Computed values

GW (G0W0@r²SCAN) predicts that RbSbO3 (space group R-3) (start: r²SCAN) has a calculated band gap of 5.5 eV. r²SCAN+rVV10 gives Cs3Sn2Cl7 (space group I4/mmm) a calculated band gap of 1.4 eV. HSE06 hybrid DFT predicts that Sc3TeS (space group P21/m) has a calculated band gap of 0.0 eV. r2SCAN meta-GGA gives Fe6CoGe (space group P4/mmm) a calculated band gap of 0.0 eV. HSE06 hybrid DFT predicts that Cr2(TeO3)3 (space group P-3c1) has a calculated band gap of 3.5 eV. HSE06 hybrid DFT predicts that ZnBeSe2 (space group Pna21) has a calculated band gap of 3.7 eV. HSE06 hybrid DFT gives K2Ba2MgHf2O5F6 (space group P4/nmm) a calculated band gap of 5.2 eV. r²SCAN+U gives Li3FeAl2O6 (space group P43212) a calculated band gap of 3.6 eV. HSE06 hybrid DFT gives Ag2Al2SeS3 (space group C2) a calculated band gap of 2.9 eV. GW (G0W0@r²SCAN) gives CaNdAlO4 (space group Cmmm) (start: r²SCAN) (remark: 4f levels left out) a calculated band gap of 5.7 eV. r2SCAN meta-GGA gives TiNbWPb (space group I4/mmm) a calculated band gap of 0.0 eV. DD-RSH-CAM with spin-orbit coupling gives InAl2P3 (space group Cc) a calculated band gap of 2.4 eV. r²SCAN+U gives RaHf3V8O24 (space group P-1) a calculated band gap of 1.2 eV. HSE06 hybrid DFT predicts that α-LaB3O6 has a calculated band gap of 7.3 eV. r²SCAN+rVV10 gives HgTe (space group Pa-3) a calculated band gap of 0.0 eV. When HgTe (phase not stated) is measured, the band gap is 0.0 eV (zero-gap material). r²SCAN+rVV10 predicts that Pb3Se2S (space group Cmcm) has a calculated band gap of 1.2 eV. HSE06 hybrid DFT gives Li3GdI6 (space group C2/m) a calculated band gap of 3.8 eV. HSE06 hybrid DFT predicts that CsAlS2 (space group C2/c) has a calculated band gap of 4.5 eV. HSE06 hybrid DFT predicts that K2Sn2O3 (space group P42/nnm) has a calculated band gap of 1.8 eV. HSE06 hybrid DFT gives Li2CaHgAl6Si6O24 (space group P-3) a calculated band gap of 4.7 eV. PBE0 gives MgSiO3 (space group P-1) a calculated band gap of 7.1 eV. When MgSiO3 (enstatite, Pbca) is measured, the band gap is 8.8 eV (300 K, normal-incidence specular reflectance). r2SCAN meta-GGA predicts that Rb3TaO4 (space group Pnma) has a calculated band gap of 4.3 eV. HSE06 hybrid DFT gives TiV4MoO9 (space group P-1) a calculated band gap of 1.6 eV. HSE06 hybrid DFT predicts that Li15Mg3N7 (space group P3m1) has a calculated band gap of 2.0 eV. r2SCAN meta-GGA gives CsZnP (space group P-6m2) a calculated band gap of 1.1 eV. r2SCAN meta-GGA predicts that HgBeTe2 (space group P-4m2) has a calculated band gap of 0.8 eV. HSE06 hybrid DFT gives Ge3As2Te6 (space group Cm) a calculated band gap of 0.3 eV. HSE06 hybrid DFT gives ordered In0.8Ga0.2As (space group Imm2) a calculated band gap of 0.5 eV. Experimentally, In0.8Ga0.2As (alloy, F-43m) has a band gap of 0.51 eV (film, 300 K, direct, epitaxial single crystal on (100) GaAs, n = 1e17 to 1e18 cm-3, electroreflectance). r2SCAN meta-GGA predicts that PrPd3Be2 (space group P6/mmm) (remark: 4f levels left out) has a calculated band gap of 0.0 eV. HSE06 hybrid DFT gives Sn2GeO6 (space group P42/mnm) a calculated band gap of 2.9 eV. B3LYP gives Ca26CdC27Se9 (space group P3m1) a calculated band gap of 2.4 eV. r2SCAN meta-GGA predicts that TbPdGa (space group Pnma) (remark: 4f levels left out) has a calculated band gap of 0.0 eV.